SnC5ONH4SCl (P-1)
functional: r²SCAN+rVV10
VB1–VB2 splitting: 0.14 eV